Calculated properties

La3 Os2 Ru6 Th1 (R-3m), (02-21) surface plane / RPBE (remark: on (02−21), next to Ru) / Ea(CH4(g) dissociative adsorption, RPBE): 0.42 eV / DFT-RPBE transition state energy for dissociative chemisorption of CH4: 0.42 eV
Ba3HfTi2N6 (C2/m), (001) surface / RPBE (remark: on (001), C next to Ba, H to Ba and N) / Ea(CH4(g) dissociative adsorption, RPBE): 0.66 eV / DFT-RPBE transition state energy for dissociative chemisorption of CH4: 0.66 eV
Al1 Ga5 Ta2 (P2_1), (100) surface plane / RPBE (remark: on (100), next to Ta) / Ea(CH4(g) dissociative adsorption, RPBE): 1.00 eV / DFT-RPBE transition state energy for dissociative chemisorption of CH4: 1.00 eV
Ir4 Sb3 Sn1 (Pmmn), (001) surface plane / RPBE (remark: on (001), next to Ir) / Ea(CH4(g) dissociative adsorption, RPBE): 1.61 eV / DFT-RPBE transition state energy for dissociative chemisorption of CH4: 1.61 eV / E_ads(dissociated CH4, adjacent fragments, RPBE): 1.37 eV
Ir14 Mo10 Ru15 Zn21 (C2/m), (001) surface plane / RPBE (remark: on the second side of (001), nearest to Ru) / Ea(CH4(g) dissociative adsorption, RPBE): 0.98 eV / DFT-RPBE transition state energy for dissociative chemisorption of CH4: 0.98 eV / E_ads(dissociated CH4, adjacent fragments, RPBE): 0.79 eV
Rh1 Ru1 Sc1 Te2 Zr1 (R3m), (11-20) surface plane / RPBE (remark: on (11−20), next to Ru) / Ea(CH4(g) dissociative adsorption, RPBE): 0.68 eV / DFT-RPBE transition state energy for dissociative chemisorption of CH4: 0.68 eV
Pd13 Te3 (Fd-3m), (110) surface plane / RPBE (remark: on the Pd4Te side of (110), next to Pd) / Ea(CH4(g) dissociative adsorption, RPBE): 1.00 eV / DFT-RPBE transition state energy for dissociative chemisorption of CH4: 1.00 eV / E_ads(dissociated CH4, adjacent fragments, RPBE): 0.68 eV